Computed values

the WMo₅ (100) surface in P2/m, #10 (5.4 Å thick layer) was studied in PBEsol, where its surface energy equals 3.5 J/m².
the orthorhombic PdSi (010) surface (3.5 Å thick layer) was studied in PBE, where its surface energy equals 1.3 J/m².
A neutral V_Al center (site 1 of 6) in ordered AlAs₀.₅Sb₀.₅ in P1, #1 (pure-element reservoirs, 24-atom supercell) was studied in RPBE+D3 (remark: doubtful: it includes the strain energy of another functional's geometry), where its ΔE_f equals 2.7 eV.
the Cd₂HgS₂Se (010) surface in Cm, #8 (8.3 Å thick layer) was studied in HSE06@PBE, where its calculated minimum direct band gap equals 2.047 eV.
Within HSE06@PBE, Zn₂SnO₄ in Pbam, #55 is found to have a calculated minimum direct band gap of 3.068 eV.
The (11-20) surface of SnGe2Se2Te in P3m1 (4.2 Å film) was studied in MACE-MPA-0 (machine-learned potential), where its surface energy equals 0.2 J/m².
Within PET-MAD-S 1.6+D3(BJ) (machine-learned potential), an ultrathin sheet of CdI2-type HfS₂ (1-layer) is found to have a cleavage energy E_cl of 0.3 J/m².
Within r2SCAN, BaPtSi₃ in I4mm, #107 is found to have a lattice parameter a of 4.421 Å, a cell length c of 10.09 Å, a ρ of 7.020 g cm⁻³, a mean NN distance of 2.651 Å and a shortest nearest-neighbor distance of 2.458 Å. Experimentally, BaPtSi3 (I4mm) has a = 4.409, c = 10.013 Å (BaNiSn3 type).
CuAu-ordered In₀.₅Ga₀.₅P was studied in PBE0@PBE, where its calculated energy band gap equals 2.1 eV. When In0.5Ga0.5P (alloy) is measured, the band gap is 1.99 eV (13 K, direct).
The (100) surface of RuNiSnSi in Pmn21 (7.4 Å film) was studied in r2SCAN, where its surface energy equals 1.8 J/m².
Within PBEsol, a Ge_Al center (next to 4 P) in Al₃P₂As in P3m1, #156 (substitution level 1/12) is found to have an energy of substitution of 1.7 eV.
Within PBEsol, Ca substituting for Li in layered LiCoO2 in R-3m (1 in 7) (remark: doubtful: the moment doesn't fit the electron count, so bands are partly filled on this k-mesh) is found to have a total magnetic moment per cell of 0.852 Bohr magnetons and a largest on-site spin moment of 0.124 Bohr magnetons.
the ordered Ge₀.₈Si₀.₂ (100) surface in C2/m, #12 (hydrogen-terminated film, 5.7 Å thick) was studied in HSE06@PBE, where its electron affinity χ equals 3.0 eV.
La3FeO6 in R3 was studied in RPBE (remark: doubtful: it includes the strain energy of another functional's geometry), where its formation energy from the elements equals -2.7 eV atom⁻¹.
A neutral Mg vacancy in post-perovskite MgGeO3 in Cmcm (30-atom cell) was studied in PBEsol, where its total magnetic moment per cell equals 2.001 Bohr magnetons and its largest on-site spin moment equals 0.306 Bohr magnetons.
Within r2SCAN, HgPb₂Sn in Cm, #8 (remark: doubtful: it includes the strain energy of another functional's geometry) is found to have a formation energy from the elements of 0.1 eV atom⁻¹.
Within HSE06, CdIn₂SeS₃ in P1, #1 is found to have a calculated energy band gap of 2.3 eV.
A (110)-cut slab of NiZn (≈8 Å thick, Zn → Fe substitution at the outermost Zn sites) was studied in PBE, where its calculated energy band gap equals 0.0 eV.
Within PBE0@PBE, SnGeSe2 in Pmc21 is found to have a calculated minimum direct band gap of 2.073 eV.
Within PBE+D3(BJ), a sheet of 6R-PbI2 in R-3m (1 layer) is found to have a cleavage energy E_cl of 0.2 J/m².
the ordered Si₀.₅Ge₀.₅ (010) surface in Cm, #8 (hydrogen-terminated film, 4.0 Å thick) was studied in PBE, where its ionization energy equals 5.0 eV.
the ordered Sc₀.₅Al₀.₅N (112̄0) surface in P6̄m2, #187 (7.0 Å thick layer) was studied in LDA, where its electron affinity χ equals 2.6 eV.
Within MACE-MPA-0 (machine-learned potential), K₃NaTe₂O₆ in P3̄, #147 is found to have a shear modulus (VRH average) of 14.12 GPa, a VRH Young's modulus of 35.98 GPa, an elastic stiffness coefficient c11 of 54.62 GPa, an elastic stiffness coefficient c12 of 24.43 GPa, an elastic stiffness coefficient c13 of 6.92 GPa and an elastic stiffness coefficient c33 of 54.98 GPa.
A Ge_P center in ordered Al₀.₂₅Ga₀.₇₅P in P4̄2m, #111 (+2.4% biaxial strain in the (001) plane, 1/16 doping) was studied in PET-OMAD-S (machine-learned potential), where its energy of substitution equals 1.6 eV.
Within r2SCAN, an ultrathin sheet of AlIn₄GaTe₃Se₃ is found to have a formation energy from the elements of -0.6 eV atom⁻¹.
the In₃NPAs (010) surface in Cm, #8 (8.1 Å thick layer) was studied in PBE, where its ionization energy equals 5.1 eV.
A Bi_Se center in WVS₃Se in P3m1, #156 (substitution level 1/4) was studied in r2SCAN+rVV10 (remark: doubtful), where its mean density of states in a window of roughly ±0.4 eV centred on E_F equals 0.392 states/eV per atom, its DOS spin polarization near E_F equals -25.68 % and its total magnetic moment per cell equals 2.255 Bohr magnetons.
A Sb_Te center (site 2 of 2) in Mg₂Hg₂SeTe₃ in Pmm2, #25 (8.33% Sb doping) was studied in PBE (remark: doubtful), where its total magnetic moment per cell equals 0.483 Bohr magnetons and its largest on-site spin moment equals 0.063 Bohr magnetons.
Within PBE, the Ta₂NbAl₉ (100) surface in C2/m, #12 (13.6 Å thick layer) is found to have a workfunction of 4.1 eV.
Within PBEsol, a sheet of GeBiSbSe4 (remark: doubtful) is found to have a workfunction of 5.6 eV.
the B1 MgO (001) surface (6.3 Å thick layer) was studied in r2SCAN, where its surface energy equals 1.1 J/m². Measurements on it find a surface energy of 1.2 J/m² ((001) face, extrapolated to 0 K, cleavage or contact angle).
Within PBE, Ir2Co3 in C2/m is found to have a magnetic moment per atom of 1.1 μB/atom.